When an ordered monolayer of the carboxylic acid C7H6O2 (R-COOH → RCOO* + H*, R = phenyl, H* on a surface anion) on bare α-Al2O3(0001) slab (2.56 molecules/nm², 1 per cell) is calculated with optB88-vdW on rev-vdW-DF2 geometries (remark: this kind of calculation missed its lab check; such changes were mostly too negative), the work function shift ΔΦ on coating (vacuum-level step, excluding band bending) is -0.32 eV. We ran optB88-vdW on rev-vdW-DF2 geometries on an ordered monolayer of the carboxylic acid C13H10O2 (R-COOH → RCOO* + ½ H2, R = biphenyl-4-yl) on bare Cu(111) surface (3.64 molecules/nm², 1 per cell) (remark: this kind of calculation missed its lab check; such changes were mostly too negative; noisy by about 0.05 eV) and found that its ΔWF upon coating is -1.17 eV. When an ordered monolayer of the thiol C4H10S (R-SH → RS* + H*, R = butyl, H* on a surface anion) on bare rutile TiO2(110) (2.61 molecules per nm², 1 per cell) is calculated with r²SCAN+rVV10 on rev-vdW-DF2 geometries (remark: this kind of calculation missed its lab check; sensitive to the slab's thickness; such changes were mostly too negative), the work function shift ΔΦ on coating (vacuum-level step, excluding band bending) is -0.67 eV. When an ordered monolayer of the phosphonic acid C18H39O3P (R-PO(OH)2 → RPO3H* + H*, R = octadecyl, H* on a surface anion) on bare monoclinic HfO2(-111) (4.58 molecules per nm², 2 per cell) is calculated with BEEF-vdW on rev-vdW-DF2 geometries (remark: this kind of calculation missed its lab check; such changes were mostly too negative; a proton has passed between the heads, so the equation gives their average form), the work function shift ΔΦ on coating (vacuum-level step, excluding band bending) is -1.19 eV. When an ordered monolayer of the thiol C6H6S (R-SH → RS* + ½ H2, R = phenyl) on bare Pt(111) surface (3.75 molecules/nm², 1 per cell) is calculated with BEEF-vdW on rev-vdW-DF2 geometries (remark: this kind of calculation missed its lab check; such changes were mostly too negative), the ΔWF upon coating is -1.80 eV. We ran BEEF-vdW on rev-vdW-DF2 geometries on an ordered monolayer of the thiol C6H6S (R-SH → RS* + ½ H2, R = phenyl) on bare Ag(111) surface (3.47 molecules/nm², 1 per cell) (remark: this kind of calculation missed its lab check; without the metal adatoms that real thiolates bind; such changes were mostly too negative) and found that its ΔWF upon coating is -0.17 eV. When an ordered monolayer of the carboxylic acid C7H6O2 (R-COOH → RCOO* + H*, R = phenyl, H* on a surface anion) on bare (111)-oriented Cu2O surface (3.23 molecules/nm², 1 per cell) is calculated with optB88-vdW on rev-vdW-DF2 geometries (remark: this kind of calculation missed its lab check; such changes were mostly too negative; a non-stoichiometric surface may be more stable; protons moved, so the layer isn't quite the equation's product; includes a rearrangement of the surface), the work function shift ΔΦ on coating (vacuum-level step, excluding band bending) is -1.81 eV. We ran optB88-vdW on rev-vdW-DF2 geometries on an ordered monolayer of the phosphonic acid C11H25O3P (R-PO(OH)2 → RPO3H* + H*, R = undecyl, H* on a surface anion) on pristine m-WO3(001) (3.69 molecules/nm², 2 per cell) (remark: this kind of calculation missed its lab check; such changes were mostly too negative; protons moved, so the layer isn't quite the equation's product) and found that its work function shift ΔΦ on coating (vacuum-level step, excluding band bending) is -1.77 eV. When an ordered monolayer of the phosphonic acid C18H39O3P (R-PO(OH)2 → RPO3H* + ½ H2, R = octadecyl) on bare Ta(110) surface (3.72 molecules/nm², 2 per cell) is calculated with optB88-vdW on rev-vdW-DF2 geometries (remark: this kind of calculation missed its lab check; such changes were mostly too negative; noisy by about 0.05 eV), the ΔWF upon coating is -2.31 eV. When an ordered monolayer of the phosphonic acid C10H6F17O3P (R-PO(OH)2 → RPO3H* + ½ H2, R = 1H,1H,2H,2H-perfluorodecyl) on bare Mo(110) (2.38 molecules per nm², 1 per cell) is calculated with optB88-vdW on rev-vdW-DF2 geometries (remark: this kind of calculation missed its lab check; such changes were mostly too negative; noisy by about 0.05 eV), the ΔWF upon coating is -0.76 eV. We ran rev-vdW-DF2 on an ordered monolayer of the carboxylic acid C7H6O2 (R-COOH → RCOO* + ½ H2, R = phenyl) on bare Ru(0001) surface (3.17 molecules/nm², 1 per cell) (remark: this kind of calculation missed its lab check; such changes were mostly too negative) and found that its ΔWF upon coating is -1.62 eV. We ran optB88-vdW on rev-vdW-DF2 geometries on an ordered monolayer of the phosphonic acid C8H19O3P (R-PO(OH)2 → RPO3* + H2, R = octyl) on bare W(110) surface (4.72 molecules/nm², 1 per cell) (remark: this kind of calculation missed its lab check; such changes were mostly too negative; noisy by about 0.05 eV) and found that its ΔWF upon coating is -1.67 eV. We ran optB88-vdW on rev-vdW-DF2 geometries on an ordered monolayer of the aminosilane C12H29NSi (O-H* + R-SiMe2(NMe2) → O-SiMe2R* + HNMe2, R = octyl) on α-cristobalite SiO2(101) slab with a single-silanol surface coverage of 4.9 per nm² (2.45 molecules/nm², 2 per cell) (remark: this kind of calculation missed its lab check; such changes were mostly too negative) and found that its work function shift ΔΦ on coating (vacuum-level step, excluding band bending) is -0.76 eV. When an ordered monolayer of the sulfonic acid C12H26O3S (R-SO3H → RSO3* + H*, R = dodecyl, H* on a surface anion) on pristine m-ZrO2(-111) (2.25 molecules/nm², 1 per cell) is calculated with rev-vdW-DF2 (remark: this kind of calculation missed its lab check; such changes were mostly too negative), the work function shift ΔΦ on coating (vacuum-level step, excluding band bending) is -1.08 eV.